| Compound | Symmetry | System | Functional | Remark | Result |
|---|---|---|---|---|---|
| wurtzite gallium(III) nitride | P63mc | complex of an iron dopant on a gallium site and a boron dopant on a gallium site, lowest formation energy configuration for each q | DFT-r2SCAN | not checked against measurements | algebraically smallest eigenvalue of P_ij, the elastic dipole tensor, in the +1 charge state with E_F at the valence-band edge (positive if the crystal expands) -15.4 eV; middle eigenvalue of the elastic dipole tensor, charge state +1, E_F at the valence band maximum (positive for lattice expansion) -11.6 eV; largest principal value of the elastic dipole tensor in charge state +1 with the Fermi level at the VBM (positive for lattice expansion) -1.7 eV |
| monoclinic hafnium dioxide | - | complex of a sulfur dopant on an oxygen site and a lanthanum dopant on a hafnium site, lowest formation energy configuration for each q | DD-r2SCAN | not checked against measurements | algebraically smallest eigenvalue of P_ij, the elastic dipole tensor, in the -1 charge state with E_F at the valence-band edge (positive if the crystal expands) 10.5 eV; middle eigenvalue of the elastic dipole tensor, charge state -1, E_F at the valence band maximum (positive for lattice expansion) 30.2 eV; largest principal value of the elastic dipole tensor in charge state -1 with the Fermi level at the VBM (positive for lattice expansion) 41.9 eV |
| beta-silicon nitride | P63/m | complex of a magnesium dopant on a silicon site and a boron dopant on a silicon site, lowest formation energy configuration for each q | DD-r2SCAN | the pair may not be bound; not checked against measurements | algebraically smallest eigenvalue of P_ij, the elastic dipole tensor, in the -3 charge state with E_F at the valence-band edge (positive if the crystal expands) 1.3 eV; middle eigenvalue of the elastic dipole tensor, charge state -3, E_F at the valence band maximum (positive for lattice expansion) 9.1 eV; largest principal value of the elastic dipole tensor in charge state -3 with the Fermi level at the VBM (positive for lattice expansion) 10.1 eV |
| low quartz (silicon dioxide) | - | complex of a hydrogen interstitial and a gallium dopant on a silicon site, lowest formation energy configuration for each q | DFT-HSE06 | not checked against measurements | P_min (q = 0), lowest principal value of the elastic dipole tensor P_ij (P > 0 for expansion) 0.7 eV; P_2 (q = 0), elastic dipole tensor eigenvalue with P_1 ≤ P_2 ≤ P_3 (positive for expansion) 1.3 eV; highest principal component of the elastic dipole tensor, P_max (charge state 0, positive for expansion of the host) 4.8 eV |
| θ-Al2O3 | C2/m | interstitial Cl, in the lowest form on its migration path | DFT-r2SCAN | a rival form or path lies close; not checked against measurements | algebraically smallest eigenvalue of P_ij, the elastic dipole tensor, in the +1 charge state with E_F at the valence-band edge (positive if the crystal expands) 12.3 eV; middle eigenvalue of the elastic dipole tensor, charge state +1, E_F at the valence band maximum (positive for lattice expansion) 18.2 eV; largest principal value of the elastic dipole tensor in charge state +1 with the Fermi level at the VBM (positive for lattice expansion) 39.8 eV |
| beta-gallia | - | complex of a tin dopant on a gallium site and a magnesium dopant on a gallium site, lowest formation energy configuration for each q | DFT-r2SCAN | not checked against measurements | P_min (q = 0), lowest principal value of the elastic dipole tensor P_ij (P > 0 for expansion) 8.7 eV; P_2 (q = 0), elastic dipole tensor eigenvalue with P_1 ≤ P_2 ≤ P_3 (positive for expansion) 10.2 eV; highest principal component of the elastic dipole tensor, P_max (charge state 0, positive for expansion of the host) 11.1 eV |
| 4H-silicon carbide | P63mc | complex of a titanium dopant on a silicon site and a silicon-on-carbon antisite defect, lowest formation energy configuration for each q | DD-r2SCAN | not checked against measurements | P_min (q = 0), lowest principal value of the elastic dipole tensor P_ij (P > 0 for expansion) 15.1 eV; P_2 (q = 0), elastic dipole tensor eigenvalue with P_1 ≤ P_2 ≤ P_3 (positive for expansion) 34.0 eV; highest principal component of the elastic dipole tensor, P_max (charge state 0, positive for expansion of the host) 34.0 eV |
| HZO | Pc | complex of a titanium dopant on a hafnium site and a strontium dopant on a hafnium site, ordered alloy, lowest-energy configuration for each charge state | DFT-r2SCAN | the pair may not be bound; the supercell may bias an open shell's anisotropy; not checked against measurements | algebraically smallest eigenvalue of P_ij, the elastic dipole tensor, in the -3 charge state with E_F at the valence-band edge (positive if the crystal expands) 13.9 eV; middle eigenvalue of the elastic dipole tensor, charge state -3, E_F at the valence band maximum (positive for lattice expansion) 21.1 eV; largest principal value of the elastic dipole tensor in charge state -3 with the Fermi level at the VBM (positive for lattice expansion) 29.5 eV |